First-principles data

[rev-vdW-DF2] SiP (P-3m1), +1% biaxial strain in the (0001) plane: E_strain = 2.296 meV atom⁻¹, mean in-plane stress σ∥ (positive = tensile) = 1.773 GPa
[r2SCAN] TaAl (P21/m): resistivity ρ at 300 K = 25.1 μΩ-cm; vs measured: TaAl (phase not stated): resistivity 27 μΩ cm
[r2SCAN] Cd2Pt3Si (R-3m) (remark: without LO-TO splitting): ω_max(Γ) = 328 cm-1
[r2SCAN] SrGa₂O₄ (Fd3̄m, no. 227): average ε∞ = 3.800, directionally averaged long-wavelength refractive index = 1.949, ne − no = 0.000